DFT results

According to optB88-vdW, Pb1 S4 Zn3 (P-43m) (remark: doubtful: the pseudopotential, basis or grid may have caused an error) has a lowest optical-branch frequency at the BZ center (negative for an imaginary mode) of -178.4 1/cm.